Calculated properties

- Co on the Al site at the Σ3 (112)[1-10] symmetric tilt grain boundary of CsCl-type RuAl, 1.15 solute atoms per nm²: r2SCAN meta-GGA (remark: not checked against measurements) E_seg (best site, relative to the matching site in bulk RuAl, negative if bound) -0.18 eV